Task: estimate the r2SCAN result for tetragonal Ca₅Ag₂In [I4/mcm, no. 140].
Answer: ε″ (interband, 3 eV) 2.7 and ε″ (interband, 5 eV) 3.9

Q: What does r2SCAN give for hexagonal ScZnSi [P6₃/mmc, no. 194]?
A: The ε″ (interband, 0.5 eV) is 12, the ε″ (interband, 0.75 eV) is 35, the ε″ (interband, 1 eV) is 37, the ε″ (interband, 1.25 eV) is 40, the ε″ (interband, 1.5 eV) is 24 and the ε″ (interband, 2 eV) is 19.

Q: What does r2SCAN give for Ta3Ru [P4/mmm]?
A: The ε″ (interband, 0.5 eV) is 69, the ε″ (interband, 0.75 eV) is 56, the ε″ (interband, 1 eV) is 47, the ε″ (interband, 1.25 eV) is 37, the ε″ (interband, 1.5 eV) is 32 and the ε″ (interband, 2 eV) is 22.

Task: estimate the r2SCAN result for Y5GeS4 [I4/m].
Answer: ε″ (interband, 0.5 eV) 27, ε″ (interband, 0.75 eV) 8.0, ε″ (interband, 1 eV) 3.2, ε″ (interband, 1.25 eV) 1.7, ε″ (interband, 1.5 eV) 1.1 and ε″ (interband, 2 eV) 3.2

Task: estimate the r2SCAN+U result for monoclinic TmFe₂O₄ [C2/m, no. 12].
Answer: ε″ (interband, 0.5 eV) 0.01, ε″ (interband, 0.75 eV) 0.00, ε″ (interband, 1 eV) 0.00, ε″ (interband, 1.25 eV) 0.00, ε″ (interband, 1.5 eV) 0.33 and ε″ (interband, 2 eV) 0.74

Q: What does r2SCAN give for orthorhombic VMoNiIr [Pmmm, no. 47]?
A: The ε″ (interband, 0.5 eV) is 63, the ε″ (interband, 0.75 eV) is 54, the ε″ (interband, 1 eV) is 48, the ε″ (interband, 1.25 eV) is 51, the ε″ (interband, 1.5 eV) is 43 and the ε″ (interband, 2 eV) is 43.

Q: What does r2SCAN give for monoclinic Sr₃Pt₄Ga₂ [C2/m, no. 12]?
A: The ε″ (interband, 0.5 eV) is 79, the ε″ (interband, 0.75 eV) is 39, the ε″ (interband, 1 eV) is 23, the ε″ (interband, 1.25 eV) is 19, the ε″ (interband, 1.5 eV) is 15 and the ε″ (interband, 2 eV) is 15.

Task: estimate the r2SCAN result for monoclinic Ni₁₃Ga₉ [C2/m, no. 12].
Answer: ε″ (interband, 0.5 eV) 103, ε″ (interband, 0.75 eV) 67, ε″ (interband, 1 eV) 49, ε″ (interband, 1.25 eV) 33, ε″ (interband, 1.5 eV) 23 and ε″ (interband, 2 eV) 12